DFT results

- low-cristobalite SiO₂ (101) facet terminated by single silanols at 4.9/nm², W atom (in CH3F4W; bonded to 4 F and C, and to O of the surface) of the adsorbed product of the step O-WF5* + AlMe3 → O-WMeF4* + AlMe2F (earlier: WF6 binds at O-H and loses F as HF), adsorption density 0.61 nm⁻²: r2SCAN+rVV10 (remark: the product may have lower forms) shortest W–F bond length 1.85 Å, largest bonded W–F distance 1.90 Å, W-C bond distance 2.11 Å, interatomic distance of the W-O bond (adsorbate to substrate) 1.83 Å, z coordinate relative to the highest non-hydrogen atom of the slab without adsorbate 1.8 Å
- amorphous In-Zn oxide (In:Zn = 5:1), O atom (neighbours In at 2.09 Å (which has 5 O), In at 2.19 Å (5 O), In at 2.25 Å (6 O)), defect-free, quenched sample 5: r2SCAN (remark: not checked against measurements; a learned potential made the glass) initial-state chemical shift of the O 1s binding energy from its mean in the defect-free film -0.21 eV